DFT results

layered hexagonal Zn0.67Mg0.33O alloyed with Ca (8.33% of the cation sublattice), flat layers imposed, zero pressure, one Zn28Mg16Ca4O48 SQS | r2SCAN+rVV10 | effective coordination number of O: 4.6 | mean bond length of O: 2.052 Å
antipolar orthorhombic (Pbca) Hf0.5Zr0.5O2 doped with 12.5 cat.% Tb, charge-compensated by oxygen vacancies on 3.12% of the O sites, zero pressure, one Hf14Zr14Tb4O62 SQS | r2SCAN+rVV10 | effective coordination number of O: 3.4 | mean bond length of O: 2.146 Å
tetragonal (P42/nmc) HfO2 with Y on 6.25% of the cation sites and Mo on 3.12% of the cation sites, stress-free, one quasi-random Hf29Y2MoO64 cell | r2SCAN+rVV10 | effective coordination number of O: 3.2 | mean bond length of O: 2.125 Å
monoclinic (P21/c) Hf0.5Zr0.5O2 with Y on 6.25% of the cation sites and H on 3.12% of the anion sites, stress-free, one quasi-random Hf15Zr15Y2O62H2 cell | r2SCAN+rVV10 | effective coordination number of O: 3.4 | mean bond length of O: 2.138 Å | effective coordination number of H: 2.9 | mean bond length of H: 2.126 Å
Ca,Mo-codoped polar orthorhombic HfO2 (Pca2₁) with 3.12% Ca and 3.12% Mo on the cation sites, zero pressure, one Hf30CaMoO64 SQS | r2SCAN+rVV10 | effective coordination number of O: 3.3 | mean bond length of O: 2.121 Å
La,Nb-codoped polar orthorhombic ZrO2 (Pca2₁) with 6.25% La and 6.25% Nb on the cation sites, εxx = εyy = +2% referred to the polar phase's (001) plane, this phase's own lowest-energy orientation, one SQS realization, Zr28La2Nb2O64 | r2SCAN+rVV10 | effective coordination number of O: 3.2 | mean bond length of O: 2.146 Å